With ωB97M(2)//PBE0-D3(BJ), we obtain for the gas-phase reaction SiCl3(NMe2) → SiCl3 + NMe2 (remark: not checked against measurements) a bond strength as the dissociation enthalpy at T = 298 K of 416.3 kJ mol⁻¹. Calculations on the gas-phase reaction WOCl4(thf) → WOCl4 + THF (thf: tetrahydrofuran) with ωB97M-V//PBE0-D3(BJ) (remark: this method missed its lab check) yield a bond strength as the dissociation enthalpy at T = 298 K of 85.2 kJ mol⁻¹, a Gibbs free energy of reaction at 298 K and 1 bar of 33 kJ mol⁻¹, a Gibbs free energy of reaction at 500 K and 1 bar of -2 kJ mol⁻¹ and a Gibbs free energy of reaction at 700 K and 1 bar of -37 kJ mol⁻¹.